{"formula": "Fe2InO4", "sg": "P1", "xc": "r2SCAN+U", "largest atomic magnetic moment [μB]": 3.81, "μ_0M [T]": 0.00, "energy advantage of parallel spin alignment over the best alternative arrangement [meV per magnetic atom]": -106}
{"formula": "CrH2IO6", "sg": "No. 1", "xc": "DFT-r2SCAN", "largest atomic magnetic moment [μB]": 2.35, "μ_0M [T]": 0.00, "energy advantage of parallel spin alignment over the best alternative arrangement [meV per magnetic atom]": -6}
{"formula": "Mn2Co2RhSb", "sg": "P4/nmm", "xc": "DFT-r2SCAN", "largest atomic magnetic moment [μB]": 3.65, "μ_0M [T]": 1.44, "unsigned degree of spin polarisation at E_F [%]": 91, "energy advantage of parallel spin alignment over the best alternative arrangement [meV per magnetic atom]": 34}
{"formula": "Na2ReCl6", "sg": "No. 148", "xc": "r2SCAN+rVV10", "largest atomic magnetic moment [μB]": 1.82, "μ_0M [T]": 0.00, "energy advantage of parallel spin alignment over the best alternative arrangement [meV per magnetic atom]": -9.4}
{"formula": "Fe2Hf5O12", "sg": "No. 2", "xc": "DFT-PBE", "largest atomic magnetic moment [μB]": 3.31, "μ_0M [T]": 0.00, "unsigned degree of spin polarisation at E_F [%]": 0.0, "energy advantage of parallel spin alignment over the best alternative arrangement [meV per magnetic atom]": -1}
{"formula": "Li3MnN2", "sg": "Ibam", "xc": "DFT-r2SCAN", "largest atomic magnetic moment [μB]": 3.21, "μ_0M [T]": 0.79}
{"formula": "BaU2Te4", "sg": "No. 63", "xc": "DFT-PBE", "largest atomic magnetic moment [μB]": 2.61, "μ_0M [T]": 0.27, "unsigned degree of spin polarisation at E_F [%]": 94, "energy advantage of parallel spin alignment over the best alternative arrangement [meV per magnetic atom]": 19}
{"formula": "Cu3CoO6", "sg": "No. 146", "xc": "r2SCAN+U", "largest atomic magnetic moment [μB]": 0.93, "μ_0M [T]": 0.25}